Computed values

## CdHg3S4 (space group Amm2)
TM results
energy of mixing from HgS and CdS in the P42/mnm structure: 2.944 meV/atom

## ordered Cd0.5Hg0.5S (space group Cmmm)
DFT (r2SCAN) results
energy of mixing from HgS and CdS in the P42/mnm structure: 5.515 meV/atom